Simulation summary

PBEsol run on CaPbSeO₆ (P312, No. 149) finished: static k value = 13.1
PBEsol run on Mg₃ZnO₄ (Pmmm, No. 47), +2% biaxial strain parallel to (100) finished: static k value = 14.5
PBEsol run on BaGe4O9 (P321), -1.6% biaxial strain in the (11-20) plane (remark: doubtful: the cell isn't fully relaxed) finished: static k value = 12.4
PBEsol run on Al₃PAs₂ (I-4m2, No. 119) finished: static k value = 11.2
r²SCAN run on HfGe₂Si₃N₈ (Cc, No. 9) finished: static k value = 9.2
N12 run on MgNbOsAl (F-43m, No. 216) (remark: doubtful) finished: static k value = 58.6
PBEsol run on NaBaAgHfS₄ (I-4, No. 82) finished: static k value = 11.7
N12 run on KSbF₆ (R-3, No. 148) finished: static k value = 7.5